DFT results

Formula	Space group	Case	Theory	Remark	Result
Sc$_{2}$PbSnO$_{6}$	R3, #146	(0001) plane strained biaxially by +3%	SG4	-	E(ε) − E(0) 20.00 meV per atom; mean in-plane stress σ$_{∥}$ (positive = tensile) 8.358 GPa
CdI2-type SiS2	P-3m1	+1% uniaxial strain along [11-20]	PET-OMat-S+D3(BJ) (machine-learned potential)	-	E(ε) − E(0) 0.910 meV per atom; longitudinal stress in uniaxial tension (+) or compression (−) 1.653 GPa
Ga3Al2P3Sb2	Imm2	-3% biaxial strain in the (001) plane, other dimensions held	r2SCAN meta-GGA	-	E(ε) − E(0) 23.54 meV per atom; mean in-plane stress σ$_{∥}$ (positive = tensile) -5.721 GPa
InGaAl2N4	I-4	+3% biaxial strain in the (001) plane, other dimensions held	MS0	-	E(ε) − E(0) 24.21 meV per atom; mean in-plane stress σ$_{∥}$ (positive = tensile) 10.68 GPa
PMCA Cu$_{2}$ZnSnS$_{4}$	-	(001) plane strained biaxially by -3.6%	PET-OMAD-S (machine-learned potential)	-	E(ε) − E(0) 12.99 meV per atom; mean in-plane stress σ$_{∥}$ (positive = tensile) -3.074 GPa
Ta$_{2}$CoAl$_{3}$	R$\bar{3}$m, #166	uniaxial [11$\bar{2}$0] strain of -0.5%	EAM (force field)	doubtful: it relaxed to a cell whose proportions differ from the given one's by over 8%	E(ε) − E(0) 0.124 meV per atom; longitudinal stress in uniaxial tension (+) or compression (−) -0.492 GPa
W$_{3}$MoS$_{3}$Se$_{5}$	P3m1, #156	(0001) plane strained biaxially by -1%	PET-OMAD-S+D3(BJ) (machine-learned potential)	-	E(ε) − E(0) 3.152 meV per atom; mean in-plane stress σ$_{∥}$ (positive = tensile) -2.870 GPa
Cs$_{2}$RbMg$_{3}$H$_{9}$	R$\bar{3}$m, #166	uniaxial [11$\bar{2}$0] strain of -3%	SevenNet-0 (machine-learned potential)	-	E(ε) − E(0) 1.442 meV per atom; longitudinal stress in uniaxial tension (+) or compression (−) -1.020 GPa
Ga$_{4}$Al$_{2}$P$_{3}$As$_{3}$	P$\bar{4}$m2, #115	uniaxial [100] strain of +4.5%	DFT (PBEsol)	-	E(ε) − E(0) 15.11 meV per atom; longitudinal stress in uniaxial tension (+) or compression (−) 4.908 GPa
Rb$_{2}$TlInO$_{4}$	P2/m, #10	(010) plane strained biaxially by -2%	MACE-MPA-0 (machine-learned potential)	-	E(ε) − E(0) 5.220 meV per atom; mean in-plane stress σ$_{∥}$ (positive = tensile) -2.552 GPa
YGaAl$_{3}$N$_{5}$	Imm2, #44	(100) plane strained biaxially by +0.5%	DFT-LDA	-	E(ε) − E(0) 0.654 meV per atom; mean in-plane stress σ$_{∥}$ (positive = tensile) 1.921 GPa
CaCoMnGe2	I-4m2	+1.5% biaxial strain in the (001) plane, other dimensions held	PET-OMat-S (machine-learned potential)	-	E(ε) − E(0) 4.249 meV per atom; mean in-plane stress σ$_{∥}$ (positive = tensile) 2.561 GPa
hcp Al	-	uniaxially strained by +1.6% along [0001], zero transverse strain	HSE06 hybrid DFT	doubtful	E(ε) − E(0) 2.027 meV per atom
half-Heusler ZrRhBi	-	(001) plane strained biaxially by +2%	MACE-MPA-0+D3(BJ) (machine-learned potential)	-	E(ε) − E(0) 11.85 meV per atom; mean in-plane stress σ$_{∥}$ (positive = tensile) 4.313 GPa
RhPtNiAl$_{3}$	P3m1, #156	(0001) plane strained biaxially by -3%	MACE-MPA-0 (machine-learned potential)	-	E(ε) − E(0) 25.59 meV per atom; mean in-plane stress σ$_{∥}$ (positive = tensile) -10.34 GPa
PbNb$_{2}$O$_{6}$	C2/m, #12	(001) plane strained biaxially by +1.5%	r2SCAN+rVV10	-	E(ε) − E(0) 3.930 meV per atom; mean in-plane stress σ$_{∥}$ (positive = tensile) 2.857 GPa